Computed values

[HSEsol] orthorhombic Fe1 Mn1 S1 Se1 in Pmm2, 2D slab, 1 layer (remark: doubtful: the cells may be in different spin or electronic states, so their differences needn't come from the stated change): net spin moment = 1.04 Bohr magnetons per atom